Crystal	System	Theory	Remark	Vertical distance from the sheet midplane [angstrom]
Ca adatom on free-standing graphene with a F-passivated six-atom pore (one ring missing), one F on each of the 6 rim atoms	where the adatom comes to rest	r2SCAN+rVV10	this method missed its lab check	0.96